Computed values

Formula  Space group  System  Functional  Remark  Harmonic mean of the directional hole effective masses [m_e]
monoclinic ScGaInAlO6  No. 8  +1.6% uniaxial strain along [010]  DFT-PBEsol  doubtful  1.931
cubic CaSnO3  No. 221  on the lattice of CaTiO3  WC  doubtful  0.931